Calculated properties

CO2/Si(100)-(2×1) with NH2 and H on opposite ends of each dimer and every NH2 on the same side of the row, coverage 0.85 per nm², reacted: 1 of its O on 1 Si, its C on 1 Si, inserted into a surface bond, and in the surface 1 Si-Si bond opened by RPBE-D3//r2SCAN+rVV10 (remark: not checked against measurements; other products may be lower) => reactive adsorption energy relative to the gas-phase molecule (negative = exothermic) -0.36 eV
bilayer of HfSSe (S-Hf-Se from the bottom) in AbC AcB stacking, anion positions in capital letters, lowest atomic plane first by HSE06 on r2SCAN+rVV10 geometries (remark: not checked against measurements) => VBM at Γ relative to the vacuum level above -6.355 eV, VBM weight on layer 1 from the bottom 36 %, VBM weight on layer 2 from the bottom 64 %, M-valley conduction band edge Ec relative to the vacuum level on the upper side -4.879 eV, fraction of the CBM probability density in layer 1 from the bottom 52 %, fraction of the CBM probability density in layer 2 from the bottom 48 %
amorphous oxide with a metal composition of In:Ga:Zn = 1:1:2, O atom (bonded to 2 Ga and 1 Zn; 3.06 Å from the defect) at an O vacancy (charge 0; the missing O was bonded to 2 In and 1 Ga; nearest metals Ga at 1.5 Å, In at 1.7 Å, In at 2.2 Å, Ga at 3.3 Å and Ga at 3.5 Å) by r²SCAN (remark: not checked against measurements; a learned potential made the glass; with the core hole its sign may differ) => O 1s binding energy shift without final-state effects, relative to the O average in the defect-free film -0.46 eV, initial-state chemical shift of the O 1s XPS binding energy from the same atom's defect-free value -0.35 eV
4H-SiC, F_C-Be_Si complex, 4H polytype, charge 0, spin 1/2, on the hexagonal site of Si and the quasi-cubic site of C, about C1 symmetry, nucleus: Si with 4 C at 1.84 to 1.91 Å, 3.12 Å from the atom with the most spin by HSE (remark: this charge is never the stable one; the isotropic part lacks core polarization) => ²⁹Si A-tensor principal component of least magnitude -73.6 MHz, middle principal silicon-29 HFC value by magnitude -73.8 MHz, silicon-29 hyperfine interaction along the principal axis of strongest coupling -77.7 MHz
amorphous oxide with a metal composition of In:Ga:Zn = 1:3:2, Ga atom (bonded to 4 O; 3.16 Å from the defect) at an O vacancy with one H 3.9 Å away (charge -1; as H on metal; the missing O was bonded to 1 Ga and 3 Zn; the metals nearest to the vacant site are Ga at 1.6 Å, Zn at 1.6 Å, Ga at 2.0 Å, Ga at 3.2 Å and Ga at 3.3 Å) by r²SCAN (remark: such values missed their lab check; a learned potential made the glass; it may ionize in a larger cell; metals trap two of the electrons, and in HSE06 such forms are almost never as stable as charge +1; the sign means little, as η is near 1) => ⁷¹Ga quadrupole coupling constant (C_Q) -9.8 MHz, quadrupolar asymmetry 0.91
gaseous Mo(NMe2)3, name: tris(dimethylamido)molybdenum by binary-encounter-Bethe (BEB) theory on G0W0 levels//ωB97X-D3(BJ) (remark: not checked against measurements) => total electron-impact ionization cross section at 8 eV 0.260 Å², total electron-impact ionization cross section at 10 eV 1.85 Å², total electron-impact ionization cross section at 12 eV 3.59 Å², total electron-impact ionization cross section at 15 eV 7.07 Å², total electron-impact ionization cross section at 20 eV 14.4 Å², total electron-impact ionization cross section at 30 eV 24.5 Å²
a-Ga2O3, O atom (of those within 4 Å) whose 1s level changes most at an O vacancy (charge 0) by LAK with a full core hole on r2SCAN geometries (remark: such values missed their lab check; a learned potential made the glass; some sites include a lasting rearrangement of the glass) => mean change in the oxygen K-edge X-ray absorption onset energy of the same atom on introducing the defect (33 sites) -0.36 eV, displacement of the oxygen K-edge absorption threshold energy from the same atom's defect-free value, minimum over 33 sites -1.17 eV, shift in the O K-edge onset energy relative to the same atom in the defect-free structure, highest value among 33 sites 0.64 eV, O K-edge NEXAFS onset shift scatter (1σ, N = 33 sites) 0.42 eV, O K-edge XANES onset-energy shift relative to the defect-free host at the same atom, averaged over the 28 sites coordinated by 3 Ga -0.31 eV
bare rutile SnO2(110), ordered monolayer of the thiol C12H23F3S (R-SH → RS* + H*, R = 12,12,12-trifluorododecyl, H* on a surface anion), 3.11 molecules per nm², 2 per cell by optB88-vdW on rev-vdW-DF2 geometries (remark: not checked against measurements; sensitive to the slab's thickness) => ΔE_rxn per molecule (vs uncoated surface + gas, negative if favourable) -3.23 eV
SiCl2OCH(CH3)2(ads) → SiClOCH(CH3)2(ads) + Cl(ads) on Ti5Si3(0001) with mixed Si/Ti termination by r2SCAN+rVV10//rev-vdW-DF2 (remark: not checked against measurements; run without spin, with rev-vdW-DF2's change with spin added; the program warned about an electronic state) => ΔE of reaction with adsorbates at infinite separation -1.36 eV
Ga vacancy near the interface between Al2SiO5 and GaN(0001), d = 1.5 Å from interface 2 into GaN, (000-1) N-face of GaN abutting Al2SiO5, NN: 4 N by HSE (remark: one site in one model; the defect moves or rebonds away from this site) => total spin moment in charge state +2 1 μB, shortest distance between N atoms on opposite sides of the vacancy, charge state +2 1.42 Å, largest Hirshfeld atomic magnetic moment, on N, in charge state +2 0.57 μB
clean AlSb(110) surface, reaction AsH2C(CH3)3(g) → AsHC(CH3)3* + H* (dissociative adsorption; AsHC(CH3)3 goes to the Al atom and H to the Sb atom) at two bonded surface atoms (bare Al and bare Sb), lateral cell area of 1.61 nm² by r2SCAN+rVV10 => r(As-Al), bond formed, in the product geometry 2.45 Å, r(H-Sb), bond formed, in the product geometry 1.70 Å
zinc-blende InP [F-43m], Si on In's site next to a vacancy of P, charge +1, spin 1/2, about Cs symmetry, nucleus: In with 4 P at 2.54 to 2.61 Å, 4.03 Å from the atom with the most spin, mean of 2 alike by r2SCAN on HSE06 geometries => Voronoi spin population of the atom 0.028 electrons
fluorinated α-Al2O3(0001), with 15.3 F per nm², ligand transfer F* + SiCl4 → Cl* + SiFCl3, which hands Cl to a top Al atom (originally bonded to 3 O and 3 F; already with 2 Cl in place of as many F), 1.37 nm² cell by transition-state theory on RPBE//r2SCAN+rVV10 (remark: r2SCAN+rVV10 missed its lab check on barriers; a higher saddle may lie on the way; a lower path may exist; a surface atom is also pulled from its site) => log10 r (r in s⁻¹ per free site) from the gas phase at 1 Torr, 150 °C -24.3, log10 r (r in s⁻¹ per free site) from the gas phase at 1 Torr, 250 °C -19.1, log10 r (r in s⁻¹ per free site) from the gas phase at 1 Torr, 350 °C -15.5
amorphous InZnO_x (In/Zn = 2/1), In atom (bonded to 5 O; 2.12 Å from the defect) at an O vacancy holding one H (charge +1; as H on metal; the missing O was bonded to 2 In and 2 Zn; nearest metals Zn at 1.8 Å, Zn at 2.0 Å, In at 2.1 Å, In at 3.0 Å and In at 3.7 Å) by LAK on r2SCAN geometries (remark: such values missed their lab check, which had only other elements; a learned potential made the glass; includes a lasting rearrangement of the glass) => ¹¹⁵In C_Q -203 MHz
the aqueous cleavage of the Si-F bond of Si(SiH3)3-F (a cluster model of silicon after a halogen's etch) by water, 1 further explicit water, in pure water, direct path with no adduct by r2SCAN-D4/SMD//B3LYP-D4 (remark: this method missed its lab check; the change with temperature is unreliable) => common logarithm of the transition-state theory (TST) rate per bond per second in pure water at 80 °C -1.5, common logarithm of the transition-state theory (TST) rate per bond per second in pure water at 160 °C -0.3
cyclo[C(CH3)(NCH3)N(CH3)Si]* → SiC(CH3)(NCH3)2* on Ni(111) by harmonic transition-state theory on RPBE//rev-vdW-DF2 (remark: a bond is so stretched that an adsorbate may be little more than its pieces; probably too high; only an estimate, as no saddle converged; further bonds break past the saddle) => log10 of the rate constant of the forward reaction in s⁻¹ at 200 °C -0.9, log10 of the rate constant of the forward reaction in s⁻¹ at 300 °C 1.5, log10 of the rate constant of the forward reaction in s⁻¹ at 400 °C 3.2